Computed values

Compound  Symmetry  System  Method  Remark  Result
B1 N1  #216  slip by 1/2[1$\bar{1}$0] on the (111) plane, shuffle set, p = 10×10²⁰ cm⁻³  PBEsol on r2SCAN geometries  not checked against measurements  γ$_{usf}$ with in-plane atomic positions held fixed and relaxation along the plane normal 6885 mJ/m²
Ga1 N1  #186  slip by 1/3[$\bar{1}$2$\bar{1}$0] on the (10$\bar{1}$0) plane, interplanar spacing 1.84 Å at the slip plane, free-hole concentration 2×10²⁰ cm⁻³  PBEsol on r2SCAN geometries  not checked against measurements  γ$_{usf}$ with in-plane atomic positions held fixed and relaxation along the plane normal 2360 mJ/m²
O1 Zn1  #186  slip by 1/3[$\bar{1}$2$\bar{1}$0] on the (10$\bar{1}$0) plane, slip between atomic layers 1.85 Å apart, 2% in-plane biaxial tension  r2SCAN meta-GGA  not checked against measurements  γ$_{usf}$ with in-plane atomic positions held fixed and relaxation along the plane normal 1288 mJ/m²; fraction of the full slip at which the generalized stacking fault energy peaks, relaxed only along the normal 0.5; theoretical shear strength from the maximum slope of the γ-surface slip path, with relaxation only perpendicular to the slip plane 13.33 GPa
Mo1 Si2  #139  glide by [100] on the (011) slip plane, interplanar spacing at the slip plane 1.00 Å, 3% tensile strain normal to the slip plane, work against the constant normal stress included  PBEsol on r2SCAN geometries  not checked against measurements  γ$_{usf}$ with in-plane atomic positions held fixed and relaxation along the plane normal 1605 mJ/m²